Computed values

Compound  Space group  observed  Functional  Result
As₈Ga₇In  R3m, rhombohedral  -  r2SCAN meta-GGA  density 5.322 g/cc; average nearest-neighbor distance 2.461 angstrom; a-axis lattice constant 4.045 angstrom; lattice parameter c 79.44 angstrom; mean As-site bond distance (CN = 4) 2.480 angstrom
Ta5Mo  C2/m  -  r2SCAN meta-GGA  density 15.73 g/cc; average nearest-neighbor distance 2.782 angstrom; a-axis lattice constant 9.837 angstrom; b-axis length 4.625 angstrom; lattice parameter c 5.671 angstrom; interaxial angle β in the conventional cell 125.1 degrees
FeHfRuSc  F4̄3m, cubic  -  r2SCAN meta-GGA  density 9.989 g/cc; average nearest-neighbor distance 2.738 angstrom; a-axis lattice constant 6.324 angstrom; mean Hf-site bond distance (CN = 8) 2.738 angstrom
Cu₂S₃Si  Cmc2₁, orthorhombic  density 3.81 g/cm³ (high-temperature form), a = 3.684, c = 6.004 Å (high-temperature form, 298 K, on the paper's own axes)  DFT (PBEsol)  density 4.078 g/cc; average nearest-neighbor distance 2.169 angstrom; a-axis lattice constant 10.82 angstrom; b-axis length 6.296 angstrom; lattice parameter c 6.007 angstrom; mean Cu-site bond distance (CN = 4) 2.265 angstrom
La₂O₂Sr₂Te₃  C2/m, monoclinic  -  r2SCAN meta-GGA  density 5.362 g/cc; average nearest-neighbor distance 2.569 angstrom; a-axis lattice constant 14.46 angstrom; b-axis length 4.448 angstrom; lattice parameter c 9.805 angstrom; interaxial angle β in the conventional cell 121.5 degrees
Ru4S3OCl4  P3m1  -  rVV10  density 4.904 g/cc; average nearest-neighbor distance 2.281 angstrom; a-axis lattice constant 6.880 angstrom; lattice parameter c 5.438 angstrom; mean first-shell distance at the Ru site 2.365 angstrom
YAlN2  I-42d  -  r2SCAN meta-GGA  density 4.690 g/cc; average nearest-neighbor distance 2.007 angstrom; a-axis lattice constant 5.372 angstrom; lattice parameter c 7.060 angstrom; mean Al-site bond distance (CN = 4) 1.905 angstrom
Hf3GeSn2  P3m1  -  r2SCAN meta-GGA  density 9.361 g/cc; average nearest-neighbor distance 2.759 angstrom; a-axis lattice constant 3.857 angstrom; lattice parameter c 11.64 angstrom; mean Hf-site bond distance (CN = 4) 2.794 angstrom
BiLiS  P2₁/m, monoclinic  -  r²SCAN+rVV10  density 5.644 g/cc; average nearest-neighbor distance 2.503 angstrom; a-axis lattice constant 4.576 angstrom; b-axis length 4.528 angstrom; lattice parameter c 7.042 angstrom; interaxial angle β in the conventional cell 90.63 degrees
Hg₂Pb₄S₃Se₂Te  C2, monoclinic  -  DFT (PBEsol)  density 8.190 g/cc; average nearest-neighbor distance 2.753 angstrom; a-axis lattice constant 4.175 angstrom; b-axis length 22.03 angstrom; lattice parameter c 7.108 angstrom; interaxial angle β in the conventional cell 90.01 degrees
Cd₃HgS₃Te  R3m, rhombohedral  -  HSE06 hybrid DFT  density 5.677 g/cc; average nearest-neighbor distance 2.598 angstrom; a-axis lattice constant 8.580 angstrom; lattice parameter c 10.48 angstrom; mean Hg-site bond distance (CN = 4) 2.642 angstrom
PdPtRu₂  P4/mmm, tetragonal  -  r2SCAN meta-GGA  density 14.66 g/cc; average nearest-neighbor distance 2.707 angstrom; a-axis lattice constant 3.829 angstrom; lattice parameter c 3.891 angstrom; mean Ru-site bond distance (CN = 12) 2.722 angstrom
S₃Se₃Sr₂  P1, triclinic  -  r2SCAN meta-GGA  density 3.920 g/cc; average nearest-neighbor distance 2.453 angstrom; a-axis lattice constant 5.269 angstrom; b-axis length 5.663 angstrom; lattice parameter c 7.239 angstrom; mean Se NN distance 2.274 angstrom
Nb₃Ta₄Ti  P4/mmm, tetragonal  -  r2SCAN meta-GGA  density 12.18 g/cc; average nearest-neighbor distance 2.847 angstrom; a-axis lattice constant 3.300 angstrom; lattice parameter c 13.15 angstrom; mean Ti-site bond distance (CN = 8) 2.856 angstrom
C₆K₂N₆OsZn  Fm3̄m, cubic  -  r2SCAN meta-GGA  density 2.734 g/cc; average nearest-neighbor distance 1.610 angstrom; a-axis lattice constant 10.60 angstrom; mean K-site bond distance (CN = 24) 3.793 angstrom
PdPt₇  Fm3̄m, cubic  -  r2SCAN meta-GGA  density 20.08 g/cc; average nearest-neighbor distance 2.782 angstrom; a-axis lattice constant 7.867 angstrom; mean Pd-site bond distance (CN = 12) 2.782 angstrom
CaLaPTe  R3m  -  r2SCAN meta-GGA  density 4.645 g/cc; average nearest-neighbor distance 3.029 angstrom; a-axis lattice constant 4.385 angstrom; lattice parameter c 21.74 angstrom; mean P-site bond distance (CN = 6) 2.985 angstrom
BiLa₂O₃  C2/m, monoclinic  -  DFT (PBEsol)  density 6.637 g/cc; average nearest-neighbor distance 2.571 angstrom; average distance from Bi to its 6 nearest neighbors 3.712 angstrom
CaGa₂S₂Te₂  C2, monoclinic  -  r2SCAN meta-GGA  density 4.063 g/cc; average nearest-neighbor distance 2.445 angstrom; a-axis lattice constant 9.112 angstrom; b-axis length 9.773 angstrom; lattice parameter c 6.112 angstrom; interaxial angle β in the conventional cell 131.5 degrees
CoFeMn₆Ni₄  I4/mmm, tetragonal  -  DFT (PBEsol)  density 8.169 g/cc; average nearest-neighbor distance 2.457 angstrom; a-axis lattice constant 4.040 angstrom; lattice parameter c 16.91 angstrom; average distance from Fe to its 8 nearest neighbors 2.441 angstrom; average distance from Co to its 8 nearest neighbors 2.441 angstrom
Ta3Zr2CN4  P3m1  -  r2SCAN meta-GGA  density 11.46 g/cc; average nearest-neighbor distance 2.235 angstrom; a-axis lattice constant 3.024 angstrom; lattice parameter c 14.51 angstrom; mean Zr-site bond distance (CN = 6) 2.333 angstrom
CaRhNiSn2  I-4m2  -  r2SCAN meta-GGA  density 6.941 g/cc; average nearest-neighbor distance 2.720 angstrom; a-axis lattice constant 4.320 angstrom; lattice parameter c 11.26 angstrom; mean Sn-site bond distance (CN = 5) 2.624 angstrom
Ba₄Ge₂S₇Se  P1, triclinic  -  r2SCAN meta-GGA  density 4.155 g/cc; average nearest-neighbor distance 2.490 angstrom; a-axis lattice constant 6.802 angstrom; b-axis length 6.912 angstrom; lattice parameter c 8.972 angstrom; average distance from Ge to its 4 nearest neighbors 2.230 angstrom
Hf2Cu2Si2AsP  P4mm  -  r2SCAN meta-GGA  density 8.718 g/cc; average nearest-neighbor distance 2.527 angstrom; a-axis lattice constant 3.586 angstrom; lattice parameter c 9.569 angstrom; mean first-shell distance at the Hf site 2.821 angstrom